DFT results

Formula, Symmetry, Theory, Remark, Result
ScCuGe2, Cmcm, r2SCAN meta-GGA, -, modulus of the copper nuclear quadrupole coupling e²Qq/h 8.79 MHz; highest nuclear quadrupole resonance frequency of copper 4.55 MHz
Sc4V2In3N3, C2/c, r2SCAN meta-GGA, -, average volume per atom 15.8 Å³ per atom
In12Sn3Sb, P4/mmm, r2SCAN meta-GGA, -, "tin 5p occupation number per atom 2.3; tin 5p band centre (filled states only, Fermi level at zero) -2.96 eV; antimony 5s occupation number per atom 1.7; antimony 5s band centre (filled states only, Fermi level at zero) -8.80 eV; antimony 5p occupation number per atom 3.2; antimony 5p band centre (filled states only, Fermi level at zero) -2.76 eV"
CeIn3Br6, P21/c, r2SCAN+U, -, bromine 4p occupation number per atom 5.4; centre of gravity of the occupied Br 4p states with respect to the top of the valence band -2.40 eV
ordered Ga0.75Al0.25N, Cm, r2SCAN meta-GGA, -, electron band mass 0.23 m_e
Na4CaH6, Cmcm, HSE06 hybrid DFT, -, calculated band gap 4.14 eV
Mn2FeMoO6, P1, r2SCAN+U, -, stiffness coefficient c44 62.8 GPa; stiffness coefficient c55 55.7 GPa; stiffness coefficient c66 70.0 GPa; stiffness coefficient c14 -5.8 GPa; stiffness coefficient c15 -17.9 GPa; stiffness coefficient c16 -20.0 GPa
Tb6Ni2Ga, Immm, r2SCAN meta-GGA, -, DOS at the Fermi level 0.83 per eV per atom
Ag2Mg2F7, Fd-3m, r2SCAN meta-GGA, -, interband ε2 at 3 eV 0.70; interband ε2 at 5 eV 0.89
BaMg6Sn2, P4/mmm, r2SCAN meta-GGA, -, volume-normalised absorption cross-section of a small spherical particle in water over 400–700 nm 13 μm²/μm³; volume-normalised absorption cross-section of a small spherical particle in water over 700–1350 nm 3.7 μm²/μm³
3c-Fe7Se8, -, r2SCAN meta-GGA, -, Fe–Se nearest-neighbor distance 2.46 Å
V7Mo3Cr2, I4/mmm, r2SCAN meta-GGA, -, unscreened plasma energy of the conduction electrons 5.09 eV; minimum unscreened plasma energy over polarizations 3.75 eV; lowest plasmon energy ħω_pl 10.84 eV; solar absorptance at zero transmittance 36 %; luminous transmittance of a 10 nm thick film 15 %; spectral width of the indefinite-permittivity range 0.00 eV
RbSbP2S6, P21, r2SCAN+rVV10, -, hole eff. mass (16° from c) 1.5 m_e; hole mass 16° off the bc-plane normal 2.4 m_e; hole mass along the b-axis 3.7 m_e
LaMnPN, P4/nmm, r2SCAN meta-GGA, "metallic, and in good metals electrons carry most of the heat", B/G ratio 1.66; longitudinal sound velocity 6.60 km s⁻¹; shear wave velocity 3.81 km s⁻¹; average sound velocity 4.23 km s⁻¹; Debye temperature TD 511 K; minimum lattice thermal conductivity 1.3 W/m·K
Ag2AuSbTe4, P2/m, r2SCAN+rVV10, -, E_f -0.06 eV atom⁻¹
CsUSe2F, P21/m, r2SCAN+rVV10, -, E_f -2.23 eV atom⁻¹
MgGeB2O6, C2/c, HSE06 hybrid DFT, -, calculated Eg^dir 6.24 eV; calculated band-gap energy (incl. SOC) 5.71 eV
Y2Pt3GaSn4, P-4m2, r2SCAN meta-GGA, -, unscreened plasma energy of the conduction electrons 4.02 eV; minimum unscreened plasma energy over polarizations 2.36 eV; lowest plasmon energy ħω_pl 14.26 eV; solar absorptance at zero transmittance 45 %; luminous transmittance of a 10 nm thick film 22 %; spectral width of the indefinite-permittivity range 0.00 eV
AcGeMoO6, P312, r2SCAN+U, -, mean Ac Bader volume 22.6 Å3; mean Ge Bader volume 6.1 Å3; mean Mo Bader volume 9.5 Å3; mean O Bader volume 14.2 Å3
Mg3Cu4Al2, C2/m, r2SCAN meta-GGA, -, mean Mg Bader volume 6.6 Å3; mean Cu Bader volume 24.6 Å3; mean Al Bader volume 13.4 Å3
IrPt2Zn8, Immm, r2SCAN meta-GGA, -, interband ε2 at 3 eV 12; interband ε2 at 5 eV 8.6
CoRuF6, R-3, r2SCAN+U, -, stiffness coefficient c15 1.9 GPa
Ti3Pt2Ga3, P-62m, r2SCAN meta-GGA, -, "titanium 3d occupation number per atom 2.9; titanium 3d band centre (filled states only, Fermi level at zero) -2.21 eV; platinum 5d occupation number per atom 8.8; platinum 5d band centre (filled states only, Fermi level at zero) -4.42 eV; gallium 4s occupation number per atom 1.2; gallium 4s band centre (filled states only, Fermi level at zero) -6.57 eV"
Mg4PtCu2, R-3m, r2SCAN meta-GGA, -, E_f -0.30 eV atom⁻¹